* In2O3 (Ia-3) with Bi on 6.25% of the In sites (1.9×10²¹ cm⁻³), periodic array of neutral dopants, site beside 6 O, at the undoped r2SCAN lattice, site symmetry -3, no spin-orbit coupling: HSE06 on r2SCAN geometries (remark: not checked against measurements; another form is close in energy, and other methods may prefer it; one dopant per cell can't show mixed charge states) free carriers per dopant in the host bands 0.00
* W-doped 2H-MoTe₂ (P63/mmc) with 4.17% of Mo sites substituted (5.4×10²⁰ cm⁻³), layered bulk, neutral dopants in a periodic supercell, undoped r2SCAN+rVV10 lattice parameters, without SOC: TASK on r2SCAN+rVV10 geometries (remark: not checked against measurements) free carriers per dopant in the host bands 0.00
* Sb-doped InGaZnO₄ (R3m, 6.25% of Ga sites, 7.7×10²⁰ cm⁻³), Ga–Zn layer-segregated crystal, periodically repeated neutral dopant, fixed undoped r2SCAN cell, 3m-symmetric site, no spin–orbit coupling: DFT (r2SCAN) (remark: not checked against measurements; another form is close in energy, and other methods may prefer it; one dopant per cell can't show mixed charge states) free carriers per dopant in the host bands 0.00
* Zn2SnO4 (P4122) with Hf on 25% of the Sn sites (3.1×10²¹ cm⁻³), periodic array of neutral dopants, at the undoped r2SCAN lattice, no spin-orbit coupling: DFT (r2SCAN) (remark: not checked against measurements) free carriers per dopant in the host bands 0.00
* C-doped AlN (P63mc, 2.78% of Al sites substituted, 1.3×10²¹ cm⁻³), q = 0 dopants in a periodic supercell, undoped-host r2SCAN lattice parameters, site symmetry Cs, scalar-relativistic: HSE06 on r2SCAN geometries (remark: not checked against measurements; one dopant per cell can't show mixed charge states) free carriers per dopant in the host bands 0.00
* anatase TiO₂ (I41/amd) with Sn at 3.12% of the Ti positions and a dopant density of 9.1 × 10²⁰ /cm³, neutral dopants on a regular lattice, r2SCAN cell of the dopant-free crystal, SOC off: LAK on r2SCAN geometries (remark: not checked against measurements) free carriers per dopant in the host bands 0.00